Calculated properties

Crystal	System	Theory	Remark	Outward translational energy of desorbed HfFO(OH)$_{2}$ (estimated, 29.26 eV recoil) [eV]
hydroxylated monoclinic HfO2(001), with 7.6 bridging OH per nm², then modified (added HF: 0.9 per nm²)	recoil ejection of HfF from the surface, center-of-mass impulse on HfF along the outward normal, with its Hf atom 1.90 Å below the highest atom and 6 Hf-O bonds to the substrate, cell area 1.06 nm², T = 0 K	r2SCAN molecular dynamics	not checked against measurements	11.95